## Ca2N/MoS2 monolayer
r2SCAN+rVV10 results
work of adhesion W_adh for rigid separation: 1.50 J m-2
vertical distance between the monolayer and the surface: 2.56 Å
WF of the contact: 3.58 eV
change in vacuum level upon adsorption of the 2D material: 1.04 eV

## monolayer WSSe (S side down) on Mg(0001)
r2SCAN+rVV10 results
work of adhesion W_adh for rigid separation: 0.535 J m-2
vertical distance between the monolayer and the surface: 2.69 Å
WF of the contact: 3.89 eV
change in vacuum level upon adsorption of the 2D material: -0.145 eV

## graphite/PtTe2 monolayer
r2SCAN+rVV10 results
work of adhesion W_adh for rigid separation: 0.297 J m-2
vertical distance between the monolayer and the surface: 3.63 Å
WF of the contact: 4.12 eV
change in vacuum level upon adsorption of the 2D material: 0.341 eV

## monolayer MoSSe (S side down) on Ti(0001)
r2SCAN+rVV10 results
remark: the sheet didn't stay whole
work of adhesion W_adh for rigid separation: 2.92 J m-2
vertical distance between the monolayer and the surface: 1.87 Å
WF of the contact: 4.66 eV
change in vacuum level upon adsorption of the 2D material: -0.384 eV